First-principles data

FeSn4 (P4/mcc, #124) was studied in HSE, where its electronic DOS in a window of about ±0.4 eV centered on the Fermi energy equals 0.224 states/eV per atom, its G_VRH equals 53.12 GPa, its VRH-averaged elastic modulus E equals 126.3 GPa, its C11 equals 190.0 GPa, its C12 equals 6.15 GPa and its C13 equals 16.32 GPa. Ti2PtSiGe (I4/m) was studied in HISS+SOC, where its electronic DOS in a window of about ±0.4 eV centered on the Fermi energy equals 0.389 states/eV per atom. Ba3Al2Se6 (I4/mmm, #139) was studied in r²SCAN+D3(BJ), where its electronic DOS in a window of about ±0.4 eV centered on the Fermi energy equals 0.101 states/eV per atom. Pt2S2SeTe (P1, #1) (P1 ordered phase, 50% dissimilar pairs) was studied in rev-vdW-DF2, where its electronic DOS in a window of about ±0.4 eV centered on the Fermi energy equals 0.284 states/eV per atom and its configurational energy relative to the ordered Cm structure containing 46% unlike pairs equals 5.286 meV atom⁻¹. Co4Si (I4/m) (no spin) was studied in PBEsol+SOC, where its electronic DOS in a window of about ±0.4 eV centered on the Fermi energy equals 1.560 states/eV per atom. Within r²SCAN, NbSi6C3Ge4 (R3m, #160) is found to have an electronic DOS in a window of about ±0.4 eV centered on the Fermi energy of 0.224 states/eV per atom. Within HSEsol, HfMo6P4 (P-6m2, #187) is found to have an electronic DOS in a window of about ±0.4 eV centered on the Fermi energy of 0.466 states/eV per atom. Nb6Cr5Ni (Immm, #71) (-3.6% axial strain in the [001] direction) was studied in r²SCAN, where its electronic DOS in a window of about ±0.4 eV centered on the Fermi energy equals 0.898 states/eV per atom, its energy relative to the unstrained structure equals 9.087 meV atom⁻¹ and its σ_uniaxial (tensile > 0) equals -5.817 GPa. Within r²SCAN+rVV10, TaW2SnS8 (P3m1) is found to have an electronic DOS in a window of about ±0.4 eV centered on the Fermi energy of 0.204 states/eV per atom. CoNiAu2Sn8 (Cmmm) was studied in GGA-PBEsol, where its electronic DOS in a window of about ±0.4 eV centered on the Fermi energy equals 0.479 states/eV per atom and its energy relative to the I4/mmm ordering equals -1.137 meV atom⁻¹. PdAgZnAl (P4/nmm, #129) was studied in GGA-PBEsol, where its electronic DOS in a window of about ±0.4 eV centered on the Fermi energy equals 0.267 states/eV per atom. C12H8N2Te4 (P-1, #2) was studied in MS1, where its electronic DOS in a window of about ±0.4 eV centered on the Fermi energy equals 0.082 states/eV per atom.